Task: estimate the PBEsol result for Nb7Ta4 (space group P-1) (biaxially strained by -1% in the (001) plane).
Answer: theoretical electronic band gap 0.00 eV